Simulation summary

the reaction RuO(acac)* → Ru(acac)* + O* on Ru(10-15), acac: acetylacetonate / harmonic transition-state theory on optB88-vdW//rev-vdW-DF2 (remark: the same calculation in rev-vdW-DF2 missed its lab check on barriers) / base-10 logarithm of the forward reaction rate constant in s⁻¹ at 200 °C 6.2 / base-10 logarithm of the forward reaction rate constant in s⁻¹ at 300 °C 7.4 / base-10 logarithm of the forward reaction rate constant in s⁻¹ at 400 °C 8.2 / log10(k_rev/s⁻¹) at 300 °C, per site at unit coverages 5.0